We ran PBE+U on BaNiCr3O8 (barium nickel chromium oxide) (space group R-3m) and found that its largest spin moment on one atom is 2.210 μB.
When Co3Pd intermetallic (space group P-3m1) (-1.5% uniaxial deformation along [0001]) is calculated with PBEsol, the largest spin moment on one atom is 1.919 μB, the energy relative to the unstrained cell is 2.863 meV/atom and the uniaxial stress, positive in tension is -5.138 GPa.
We ran r²SCANh on CrSnTe3 (space group R-3) and found that its largest spin moment on one atom is 3.421 μB.
When LaFeSe3 (lanthanum iron selenide) (space group R3m) is calculated with r2SCAN, the largest spin moment on one atom is 3.356 μB.
We ran PBE on NiTaP2 (nickel tantalum phosphide) (space group Pnma) and found that its largest spin moment on one atom is 0.000 μB.
When La3Cr5SnO14 (lanthanum chromium tin oxide) (space group P321) is calculated with PBE+U, the largest spin moment on one atom is 2.920 μB.
When MgHgCrF6 (magnesium mercury chromium fluoride) (space group P42nm) is calculated with PBE+U, the largest spin moment on one atom is 3.760 μB.
We ran PBE0 on CdMn3Se4 (cadmium manganese selenide) (space group P3m1) and found that its largest spin moment on one atom is 4.543 μB.